Simulation summary

Crystal & Case & Theory & Remark & Most stable defect charge state at the valence-band edge of 4H-SiC [e] & Equilibrium defect charge with EF aligned to the bottom of the conduction band of 4H-SiC [e] \\
\hline
Si dangling bond (backed by three C) with B in place of the Si near the interface of SiO2 on the polar faces of 4H-SiC (model 3) & 0.7 Å into the 4H-SiC from interface 1, the Si face, (0001), of 4H-SiC against SiO2 & DFT-HSE06 & one site in one model; shallow levels aren't counted & 0.00 & -1 \\